## orthorhombic Sc2TiN3 [Immm, no. 71], using the Sc2ZrN3 cell parameters
r2SCAN+SOC results
D(E) averaged from about 0.2 eV below to about 0.2 eV above E_F: 0.278 states/eV per atom

## trigonal B4N2PAs [P3m1, no. 156], +0.75% [11-20]/[0001] shear strain
DFT-LDA results
D(E) averaged from about 0.2 eV below to about 0.2 eV above E_F: 0.063 states/eV per atom

## hexagonal HfNiP [P-6m2, no. 187], (0001) biaxial strain, ε = +1.2%
DFT (PBEsol) results
D(E) averaged from about 0.2 eV below to about 0.2 eV above E_F: 0.553 states/eV per atom
Fermi velocity averaged over the Fermi surface: 4.239 10⁵ m/s
strain-induced change in total energy: 4.719 meV/atom
avg. in-plane stress (+ = tension): 4.567 GPa

## tetragonal NaPtAgGe2 [I-4m2, no. 119]
HSE06 hybrid DFT results
D(E) averaged from about 0.2 eV below to about 0.2 eV above E_F: 0.295 states/eV per atom
G_VRH: 6.26 GPa
Young's modulus E in the Hill approximation: 18.26 GPa
isotropic Poisson ratio (VRH): 0.458
isotropic aggregate V_P: 3.190 km s⁻¹
polycrystalline transverse sound velocity: 0.886 km s⁻¹

## orthorhombic ordered Mg0.25Cd0.75O [Pmmm, no. 47]
DFT (PBEsol) results
D(E) averaged from about 0.2 eV below to about 0.2 eV above E_F: 0.085 states/eV per atom

## orthorhombic WTaGe2Si2 [Amm2, no. 38]
DFT (PBEsol) results
D(E) averaged from about 0.2 eV below to about 0.2 eV above E_F: 0.256 states/eV per atom
G_VRH: 157.5 GPa
Young's modulus E in the Hill approximation: 371.8 GPa
direction-averaged Drude plasma frequency: 4.369 eV
bulk resistivity × MFP, directional mean: 17.22 10⁻¹⁶ Ω m²
isotropic Poisson ratio (VRH): 0.181

## orthorhombic WVSiGe3 [Amm2, no. 38]
MS-B86bl results
D(E) averaged from about 0.2 eV below to about 0.2 eV above E_F: 0.355 states/eV per atom

## monoclinic SrZn2Ge2 [C2/m, no. 12]
WC results
D(E) averaged from about 0.2 eV below to about 0.2 eV above E_F: 0.169 states/eV per atom

## TiC [P6/mmm]
v2-sregTM results
D(E) averaged from about 0.2 eV below to about 0.2 eV above E_F: 0.380 states/eV per atom

## orthorhombic Nb2PtPd3 [Pmm2, no. 25]
SCAN+rVV10 results
D(E) averaged from about 0.2 eV below to about 0.2 eV above E_F: 0.582 states/eV per atom

## rhombohedral In3Ga2N4As [R3m, no. 160], ε_[0001] = +1.5%, uniaxial
HSE06 hybrid DFT results
D(E) averaged from about 0.2 eV below to about 0.2 eV above E_F: 0.050 states/eV per atom
strain-induced change in total energy: 2.096 meV/atom
axial stress under uniaxial loading (tensile positive): 3.000 GPa

## hexagonal iridium diboride [P6_3/mmc, no. 194]
DFT (PBEsol) results
D(E) averaged from about 0.2 eV below to about 0.2 eV above E_F: 0.391 states/eV per atom
direction-averaged Drude plasma frequency: 5.928 eV
ω_p (basal plane): 4.977 eV
unscreened plasma frequency along c: 7.476 eV
bulk resistivity × MFP, directional mean: 8.369 10⁻¹⁶ Ω m²
ab-plane ρ × λ: 11.72 10⁻¹⁶ Ω m²